Calculated properties

MACE-MPA-0 (machine-learned potential) gives Sn substituting for Ga in In3GaN4 in P3m1 (1 in 4) a substitutional energy of 1.17 eV.

DFT-PBE predicts that a copper atom occupying a nickel lattice site in Ni<sub>2</sub>AgSn in Fm-3m, No. 225 (1-in-16 replacement) has a substitutional energy of 0.21 eV.

optB86b-vdW gives a calcium atom occupying a sodium lattice site in NaHF<sub>2</sub> in R-3m, No. 166 (1-in-8 replacement) (remark: doubtful: it includes the strain energy of another functional's geometry) a substitutional energy of 0.47 eV.

MACE-MPA-0 (machine-learned potential) gives Co substituting for Pt in PtPdSi in I-4m2 (1 in 8) a substitutional energy of 1.11 eV.